Computed values

TlCrBr3 (Pm-3m) by r²SCAN+U+rVV10 -> mean atomic volume 28.1 Å^3/atom
V2Sb (I4/mmm) by r2SCAN -> mean atomic volume 18.2 Å^3/atom
V2Rh3Ir3 (Pmmm) by r2SCAN -> unscreened Drude plasma energy 5.36 eV, minimum principal-axis bare plasma energy ħω_p,min 5.06 eV, −ε′/ε″ (633 nm) 0.03, solar absorptance of an opaque sample 29 %, visible transmittance T_vis at a film thickness of 10 nm 5 %, width of the hyperbolic frequency range 0.00 eV
Y3Sc2 (R-3m) by r2SCAN -> logarithmic volume derivative of the magnetic moment 0.52, modulus of hydrostatic compression 42.2 GPa
Na2Sb4O7 (C2/c) by r2SCAN -> me* at 12° from c 0.88 mₑ, electron effective mass along the b axis 1.2 mₑ, electron effective mass at 12° from the normal to the bc plane 1.7 mₑ
BiSI (P21/m) by r²SCAN+SOC -> valence-band spin splitting Δv 0.00 meV, spin-splitting parameter α of the valence band 0.00 eV Å, spin-orbit-induced spin splitting in the conduction band 0.00 meV, spin-splitting parameter α of the conduction band 0.00 eV Å
Na3Zn4F12 (Im-3) by r2SCAN -> mean Bader charge on sodium atoms 0.91 e, mean Bader charge on zinc atoms 1.60 e, mean Bader charge on fluorine atoms -0.76 e
Hf2VMn3 (R-3m) by r2SCAN -> product of resistivity and electron mean free path along the least favourable axis 25.4 ×10⁻¹⁶ Ω m², spin polarization of the current 33 %
Ba7Au5 (C2/m) by r2SCAN -> product of resistivity and electron mean free path along the least favourable axis 54.7 ×10⁻¹⁶ Ω m²
HfTaN (P3m1) by r2SCAN -> ΔEf -1.20 eV per atom
ZrPd3In2 (P-3m1) by r2SCAN -> second-order elastic constant C11 205 GPa, second-order elastic constant C12 120 GPa, second-order elastic constant C13 104 GPa, second-order elastic constant C33 221 GPa, second-order elastic constant C44 30.5 GPa, second-order elastic constant C14 20.0 GPa
Ag5IO6 (R-3c) by r2SCAN -> iodine electric field gradient (Vzz) -1.44 ×10²¹ V/m², ηQ(I) 0.00, magnitude of the I quadrupole coupling constant 24.0 MHz, highest ν_NQR(I) 7.19 MHz, oxygen electric field gradient (Vzz) 13.4 ×10²¹ V/m², ηQ(O) 0.43
Bi2MnPd3O8 (P-1) by r²SCAN+U -> average Bader volume per Bi atom 18.1 Å³, average Bader volume per Mn atom 7.4 Å³, average Bader volume per Pd atom 14.3 Å³, average Bader volume per O atom 11.2 Å³
ordered Ca4As0.5P2.5 (I-4) by r2SCAN -> average Bader volume per Ca atom 14.2 Å³, average Bader volume per As atom 38.3 Å³, average Bader volume per P atom 36.6 Å³
C15H14BrCuN3O2 (P-1) by r²SCAN+rVV10 -> average Bader volume per N atom 12.6 Å³, average Bader volume per H atom 6.3 Å³, average Bader volume per Cu atom 11.4 Å³, average Bader volume per C atom 9.8 Å³, average Bader volume per O atom 16.5 Å³, average Bader volume per Br atom 37.5 Å³
Ag8In2Sn (C2/m) by r2SCAN -> ΔEf -0.01 eV per atom